Simulation summary

Q: What does DFT (r2SCAN) give for Ge1 O6 W2 in Pmc21?
A: The heat of formation is -1.9 eV/atom.